{"compound": "monoclinic Pt3Rh2Ir2Fe2", "space_group": "Cm", "method": "hybrid DFT (HSE06)", "remark": "not the ground state; doubtful", "E_mix (ref. Fe2Ir4Pt3 and Fe2Rh4Pt3, both C2/m) [meV/atom]": 5.814}
{"compound": "monoclinic Pt3RhIr3Fe2", "space_group": "Cm", "method": "TM", "remark": "not the ground state; doubtful: it includes the strain energy of another functional's geometry", "E_mix (ref. Fe2Ir4Pt3 and Fe2Rh4Pt3, both C2/m) [meV/atom]": -6.032}